SeS [P1] (at 300 K) was studied in r2SCAN+rVV10, where its a-axis lattice thermal conductivity of a single 100 nm grain equals 0.52 W/(m K), its lattice thermal conductivity κ<sub>L</sub> of an individual 100 nm crystallite along the b axis equals 0.45 W/(m K) and its lattice thermal conductivity along the c axis within a single 100 nm grain equals 1.9 W/(m K).